Sc6Sb3AsSe2 (C2/m), (010) surface, 5.9 Å film
functional: r2SCAN+D3(BJ)
work function Φ: 3.80 eV

SrGa5 (P6/mmm), (11-20) surface, 11.4 Å film
functional: r2SCAN+SOC
work function Φ: 3.37 eV

NbZnGa(100) (#129), 9.2-Å-thick slab
functional: optB88-vdW
work function Φ: 4.17 eV

Ir6CoGa5(001) (#71), 6.4-Å-thick slab
functional: LDA
remark: doubtful
work function Φ: 5.31 eV

YNi2Zn4(001) (#136), 6.0-Å-thick slab
functional: r²SCAN
work function Φ: 3.99 eV

TiIrGe (Pnma), (001) surface, 7.3 Å film
functional: GGA-PBEsol
work function Φ: 4.20 eV

Sc3Ru2Au(101) (#123), 12.3-Å-thick slab
functional: HISS
work function Φ: 3.26 eV

Mo, (001) film, approx. thickness 8 Å, Fe instead of the outermost Mo
functional: r²SCAN
work function Φ: 4.43 eV